Calculated properties

crystal  system  method  remark  electron Schottky barrier height with polarization pointing away from the interface [eV]  electron injection barrier at the electrode to which the polarization points [eV]  hole barrier height for polarization directed away from the interface [eV]  hole Schottky barrier height with polarization pointing toward the interface [eV]
shorted metal-ferroelectric-metal structure of Pca2_1 Hf0.5Zr0.5O2(001) with Ti-terminated TiN(111) as top and bottom electrodes  cation-ordered alloy, 8 cation planes thick, rocksalt TiN coherently strained to the film, sharp interfaces, no domain walls, P with respect to cubic fluorite, hydrogen excess of 1/2 per outermost cation at the upper interface, P away from that interface  spin-polarized r²SCAN+rVV10 on geometries relaxed without spin  the same calculation in HSE06 missed its lab check; the film became distorted at an interface  0.95  0.40  3.63  4.18